Simulation summary

Calculations on a neutral As vacancy in Ca2Cu2AsSb (space group P-6m2) (24-atom cell) with r2SCAN+SOC yield a density of states within about 0.4 eV of the Fermi energy of 0.184 states/eV per atom.